With r2SCAN, we obtain for an In atom (neighbours O at 2.03, 2.19, 2.24, 2.31 and 2.39 Å; nearest metal Ga at 3.26 Å; 1.79 Å from the defect) at an O vacancy holding one H (charge 0; as H on metal; the missing O was bonded to 3 In and 1 Ga; nearest metals In at 1.8 Å, In at 1.9 Å, In at 2.5 Å, In at 3.3 Å and In at 3.4 Å) in a-InGaZnO (In:Ga:Zn = 4:1:1) (remark: a learned potential made the glass; it may ionize in a larger cell; this form is never the stable one in HSE06) a s-orbital spin population in the atom's PAW sphere of 0.053 electrons, a p-projected spin density integrated over the atomic PAW sphere of 0.040 electrons and a l = 2 spin population in the atom's PAW augmentation sphere of 0.007 electrons.
With DD-RSH-CAM, we obtain for Mn on In's site in zinc-blende InAs (F-43m) a nearest-neighbour distance d_NN of Mn (neighbour: As), charge 0 of 2.56 Å, a Mn off-site displacement, q = 0 of 0.06 Å, a nearest-neighbour distance d_NN of Mn (neighbour: As), charge -1 of 2.57 Å and a Mn off-site displacement, q = -1 of 0.07 Å.
Calculations on a Zn atom (bonded to 3 O; to 4 O without the defect; 2.61 Å from the defect) at an O vacancy (charge 0; the missing O was bonded to 1 Ga and 3 Zn; nearest metals Ga at 1.6 Å, Zn at 1.7 Å, Zn at 2.5 Å, Zn at 2.6 Å and Zn at 3.7 Å) in InGaZnO₄ (amorphous, low density, 5.24 g/cm³) with r2SCAN (remark: such values missed their lab check; a learned potential made the glass) yield a ⁶⁷Zn NMR quadrupolar coupling parameter C_Q of -47.0 MHz and an asymmetry parameter of the nuclear quadrupole interaction of 0.71.
With rev-vdW-DF2, we obtain for the reaction Rh(MeCp)(chd)* + O* → Rh(cyclo[C(CH2)CHCHCHCH])(chd)* + OH* on Rh(111) (chd: 1,3-cyclohexadiene) a length of the breaking C-H bond in the transition state of 1.35 Å, a d(H–O) at the transition state for the incipient bond of 1.40 Å, an absolute value of the transition-state imaginary frequency, frozen slab of 1421 cm^-1, a Bader charge on the adsorbate in the transition state (net) of -0.49 e and a zero-point energy correction to the forward activation energy of -0.14 eV.
With ωB97M-V/C-PCM//B3LYP-D4, we obtain for neutral Si–N hydrolysis of Si(NH₂)₂F-NHSiH₃ (Si3N4 cluster model) in water (associative reaction in pure water with 2 more waters included explicitly) (remark: this method missed its lab check) a free energy ΔG of the fourth reaction intermediate referenced to infinitely separated reactants (adduct, 25 °C) of 21.6 kJ/mol, a free-energy difference at 25 °C (fifth transition state, with Si–N cleavage, minus separated reactants) of 36.7 kJ/mol and a Gibbs free energy change from the separated reactants to the product complex at 25 °C of -58.9 kJ/mol.
With a collision-limit estimate on ωB97M-V//PBE0-D3(BJ), we obtain for the gas-phase reaction AlH2(OH) → AlH2 + OH (remark: not checked against measurements) an upper limit of log10 k∞ (k∞ in s⁻¹) at 200 °C of -42.8, an upper limit of log10 k∞ (k∞ in s⁻¹) at 300 °C of -32.3 and an upper limit of log10 k∞ (k∞ in s⁻¹) at 400 °C of -24.9.
Calculations on Al(OiPr)3 adsorbed on hydroxylated α-Al2O3(0001), with 15.3 bridging OH per nm² (undissociated, 0.73 molecules/nm²) with r2SCAN+rVV10 yield an E_def,surf of 0.61 eV, a deformation energy of the adsorbate of 1.07 eV, an interaction energy of adsorbate and substrate frozen in their adsorbed geometries of -4.68 eV and a nonlocal vdW term of the adsorption energy of -0.78 eV.
With rev-vdW-DF2 on r2SCAN+rVV10 geometries, we obtain for the reaction Si-N + H2 → Si-H + H-N of one molecule with one Si-N bond in amorphous SiOCN with 11% H (modelled as Si40O40N18C10H14) (at one 1.74 Å bond picked for a low transition state, with the attacked Si bonded to 1 O, 1 N and 2 C, and the leaving N to 1 H and 2 Si at angles of 113° and 121° to the bond) (remark: not checked against measurements; the glass is a bond-switching model) an E(pre-reaction complex) − E(empty glass) − E(free molecule) of -0.14 eV.
Calculations on gaseous AlH(OiPr)⁻ (singlet, anion of: hydrido(isopropoxo)aluminium) with ωB97X-D3(BJ) yield an Al–H interatomic distance (central atom to ligand) of 1.729 Å, an Al–O distance of 1.789 Å and a bond angle ∠(H–Al–O) of 96 degrees.
Calculations on a (110) superlattice of rutile TiO2 and SiO2 (2 and 1 cation planes in turn, stress-free, space group Cmmm, the ideal rutile cell's axes a ≤ b, single domain at 0 K and fixed strain) with LDA (remark: the same calculation in r2SCAN+rVV10 missed its lab check; functionals give different space groups; undoped rutile TiO2 comes out much too soft) yield a finite-field dielectric constant along the stacking direction between ±1 MV/cm of 33.2, a polarization change ΔP_⊥ under 1 MV/cm applied normal to the layers of 2.85 μC/cm² and a stored energy density ∫E dP from 0 to 1 MV/cm normal to the layers of 1.43 J/cm³.
With HSE06 on r2SCAN geometries, we obtain for an O atom (bonded to 1 In and 2 Ga; to 2 In and 2 Ga without the defect; 3.35 Å from the defect) at an O vacancy holding two H (charge +2; as one H on metal and a hydroxyl; the missing O was bonded to 2 In and 1 Ga; nearest metals Ga at 1.9 Å, In at 2.3 Å, In at 2.3 Å, Ga at 3.6 Å and In at 3.7 Å) in a-InGaO (In:Ga = 1:1) (remark: such values missed their lab check; a learned potential made the glass) an electric quadrupole coupling constant C_Q of the O-17 nucleus of 4.74 MHz.
Calculations on the reaction O-H* + Ru(dmpd)2 → O-Ru(dmpd)* + Hdmpd (Ru(dmpd)2 = bis(2,4-dimethylpentadienyl)ruthenium) on β-Si₃N₄(0001) slab carrying 6.0 OH and 6.0 NH surface groups per nm² (1.50 nm² periodic slab model) with r2SCAN+rVV10 (remark: the slab has a lower form) yield a newly formed Ru-O bond length in the product of 1.95 Å.